Calculated properties

Crystal	Symmetry	Functional	Remark	Formation energy [eV per atom]
Mo2N4TiV	P-6m2	DFT (r2SCAN)	-	-1.00
BiGaO3	P2_1/c	vdW-DF-C09	doubtful: it includes the strain energy of another functional's geometry	-1.60
BaCoNiP2	I-4m2	DFT-PBEsol	-	-0.87
Ag4Zr	Immm	hybrid DFT (HSE06)	doubtful: it includes the strain energy of another functional's geometry	0.01
Co3FeNi3	P6_3/m	MACE-MPA-0 (machine-learned potential)	-	-0.02
FeHf2Sn2Zr4	Amm2	PET-OMat-S (machine-learned potential)	-	-0.38
NbWO4	I41md	DFT (r2SCAN)	-	-2.41
AsGaMg	C2	MACE-MPA-0 (machine-learned potential)	doubtful	-0.33
Sc3Au3ZnSn2	Amm2	r²SCAN+D3(BJ)+SOC	doubtful: it includes the strain energy of another functional's geometry	-0.75
FrNaLiP	Pmn21	PET-MAD-S 1.6 (machine-learned potential)	-	-0.45
Al6Hf3Ti4Zr	Imm2	DFT-PBEsol	-	-0.42
Ge4HfMn3Zr	Fmm2	DFT-PBEsol	-	-0.47